{"compound": "Pd6Sb2P", "space_group": "P-62m", "system": "(10-10) surface, 6.0 Å film", "method": "r2SCAN+SOC", "remark": "doubtful: the k-mesh, or the interpolation on it, may be too coarse", "vacuum work function [eV]": 4.6}
{"compound": "hexagonal Sc3Pt2Ga3", "space_group": "P-62m, no. 189", "method": "HSE06", "electronic density of states near the Fermi level (within about 0.2 eV) [states/eV per atom]": 0.440}
{"compound": "rhombohedral Ac2SH4", "space_group": "R-3m, no. 166", "system": "Br replacing S (Br_S), site fraction 1/7", "method": "r2SCAN", "length of lattice vector a [Å]": 4.205, "lattice constant c [Å]": 23.08, "doped-site bond distance d_avg, averaged over the 14 nearest neighbours [Å]": 3.220, "ΔV_atom/V_atom [%]": 1.000}
{"compound": "tetragonal Nb4VMn5", "space_group": "P4/mmm, no. 123", "system": "(110) face, t_film = 6.3 Å", "method": "r2SCAN+rVV10", "remark": "doubtful", "surface formation energy [J m-2]": 2.5}
{"compound": "triclinic LiNaPb2BrCl5", "space_group": "P1, no. 1", "method": "PBEsol", "E_f [eV/atom]": -1.4}
{"compound": "Zr5Co2Ga", "space_group": "I4/mcm", "system": "Li substituting for Ga, 1 in 4", "method": "r2SCAN", "electronic density of states near the Fermi level (within about 0.4 eV) [states/eV per atom]": 1.003}
{"compound": "trigonal Co2AuCu3Sn6", "space_group": "P312, no. 149", "system": "(11-20) face, t_film = 7.0 Å", "method": "r2SCAN", "electronic density of states near the Fermi level (within about 0.2 eV) [states/eV per atom]": 0.447}
{"compound": "orthorhombic TiWPt2Al4", "space_group": "Pmm2, no. 25", "system": "neutral Pt on the Al site (Pt_Al) (site 4 of 4), 32-atom supercell, elemental reference states", "method": "PBEsol", "formation enthalpy [eV]": 0.5}
{"compound": "triclinic HfNiZn11", "space_group": "P-1, no. 2", "system": "neutral Zn vacancy (V_Zn) (next to 1 Hf, 1 Ni and 12 Zn), 26-atom simulation cell", "method": "r2SCAN", "average nearest-neighbor outward relaxation at the defect site [Å]": -0.021, "largest host-atom relaxation distance [Å]": 0.183}
{"compound": "VHf2NbC4", "space_group": "C2/m", "system": "(010) surface, 6.3 Å film", "method": "HSEsol", "calculated bandgap energy [eV]": 0.0}
{"compound": "orthorhombic zirconium tungstate", "space_group": "Pmn2_1, no. 31", "system": "neutral W on the Zr site (W_Zr), 44-atom supercell, elemental reference states", "method": "HSE06", "formation enthalpy [eV]": 6.0}
{"compound": "triclinic Ti4CO5", "space_group": "P-1, no. 2", "system": "Hf replacing Ti (Hf_Ti) (next to 1 C and 5 O), site fraction 1/12", "method": "PBEsol", "electronic density of states near the Fermi level (within about 0.4 eV) [states/eV per atom]": 0.372}